DFT results

HSE run on Cd₄Zn₂Se₃STe₂ in C2 finished: largest normal-mode wavenumber at the simulation cell's Brillouin-zone center = 259.9 cm⁻¹, energy relative to the composition-weighted average of Cd₂ZnS₂Te and Cd₂ZnSe₂Te in their Imm2 forms = 1.616 meV atom⁻¹
MACE-MPA-0+D3(BJ) (machine-learned potential) run on AgHg₂InSe₄ in I4̄2m finished: largest normal-mode wavenumber at the simulation cell's Brillouin-zone center = 193.0 cm⁻¹
GGA-PBEsol run on BaTe₃ in P4̄2₁m finished: largest normal-mode wavenumber at the simulation cell's Brillouin-zone center = 147.3 cm⁻¹
r²SCAN run on Be₂Al₂Si₂P₃N₃ in P1 finished: largest normal-mode wavenumber at the simulation cell's Brillouin-zone center = 731.3 cm⁻¹, energy relative to the composition-weighted average of BeAlSiN₃ and BeAlSiP₃ in their Cc forms = 281.0 meV atom⁻¹
PBE0 run on RbNaAu2SeS in Amm2 finished: largest normal-mode wavenumber at the simulation cell's Brillouin-zone center = 337.9 cm⁻¹
GGA-PBEsol run on rock-salt SrS in Fm-3m finished: largest normal-mode wavenumber at the simulation cell's Brillouin-zone center = 217.4 cm⁻¹
MACE-MPA-0 (machine-learned potential) run on YAg₂Ga₂ in Fmmm finished: largest normal-mode wavenumber at the simulation cell's Brillouin-zone center = 218.5 cm⁻¹
SevenNet-0 (machine-learned potential) run on BaCaSbH in P-6m2 finished: largest normal-mode wavenumber at the simulation cell's Brillouin-zone center = 772.3 cm⁻¹
GAM run on AlGaP₂O₈ in C2 finished: largest normal-mode wavenumber at the simulation cell's Brillouin-zone center = 1189 cm⁻¹, energy relative to the composition-weighted average of GaPO₄ and AlPO₄ in their C2221 forms = -0.181 meV atom⁻¹
GGA-PBEsol run on Sr3As2O8 in R-3m finished: largest normal-mode wavenumber at the simulation cell's Brillouin-zone center = 852.6 cm⁻¹
SevenNet-0 (machine-learned potential) run on LuScS2O6ClF in Pm finished: largest normal-mode wavenumber at the simulation cell's Brillouin-zone center = 949.4 cm⁻¹
HISS run on GeO2 in I-4m2 finished: largest normal-mode wavenumber at the simulation cell's Brillouin-zone center = 1039 cm⁻¹